DFT results

Crystal	Symmetry	System	Method	Remark	Result	expt.
HfTaCSi	R3m, no. 160	-	TPSS	doubtful: it includes the strain energy of another functional's geometry	E_f -0.60 eV/atom	-
Fe2CoMn3Ni2	R3m, no. 160	fixed Fe2CoPd3Ni2 cell	DFT-PBEsol	doubtful	electronic DOS in a window of about ±0.2 eV centered on the Fermi energy 1.407 states/eV per atom; spin polarisation of the electronic states near the Fermi level -36.29 %; highest spin magnetic moment among all atomic sites 2.875 Bohr magnetons	-
Zr2Pt2GaBi	I-42d, no. 122	+1% biaxial strain parallel to (110)	r2SCAN+D3(BJ)-ATM	-	V/N 21.4 Å^3/atom	-
Ti6SnBi2	P-62m, no. 189	-	HISS	-	theoretical bandgap energy 0.00 eV	-
Ge9C7	P3m1, no. 156	-	DFT-HSE06	doubtful: it includes the strain energy of another functional's geometry	E_f 0.81 eV/atom	-
Ag4Fe2Sn2Se7S	Pm, no. 6	P = 2 GPa	DFT-HSE06	-	theoretical lowest direct bandgap 1.216 eV; highest spin magnetic moment among all atomic sites 3.487 Bohr magnetons	-
CrCo4Ga3	P4/mmm, no. 123	P = 12 GPa	DFT-r2SCAN	-	net spin moment 0.48 μB per atom	CoCr0.25Ga0.75 (alloy) at ambient pressure: saturation moment per atom = 0.35 μB (0 K, quenched, bulk magnetic measurements)
C8H7BrO2	P-1	at 8 GPa	GAM	-	theoretical lowest direct bandgap 1.939 eV	-